DFT results

We ran HSE06+SOC on Si0.875Ge0.125/Si0.90625Sn0.09375 on Ge(110) and found that its electron barrier from the first layer into the second is 0.016 eV, its hole barrier from the first layer into the second is -0.049 eV, its theoretical first layer's gap is 0.824 eV and its theoretical second layer's gap is 0.791 eV.
We ran HSE06+SOC on the junction between HgₓMg₁₋ₓS (x = 0.3125) and MgS grown on GaAs(001) and found that its electron barrier from the first layer into the second is 1.180 eV, its hole barrier from the first layer into the second is 0.760 eV, its theoretical first layer's gap is 2.594 eV and its theoretical second layer's gap is 4.534 eV.
We ran HSE06+SOC on the junction between In₀.₄₃₇₅Ga₀.₅₆₂₅As₀.₈₁₂₅P₀.₁₈₇₅ and InₓGa₁₋ₓP (x = 0.625) grown on GaAs(001) and found that its electron barrier from the first layer into the second is 0.285 eV, its hole barrier from the first layer into the second is 0.476 eV, its theoretical first layer's gap is 0.985 eV and its theoretical second layer's gap is 1.745 eV.
We ran HSE06+SOC on the junction between InₓAl₁₋ₓSb (x = 0.5) and InAs₁₋ₓSbₓ (x = 0.4375) grown on In₀.₅Al₀.₅Sb(110) (remark: a layer has next to no gap) and found that its electron barrier from the first layer into the second is -1.127 eV, its hole barrier from the first layer into the second is 0.032 eV, its theoretical first layer's gap is 0.999 eV and its theoretical second layer's gap is -0.097 eV.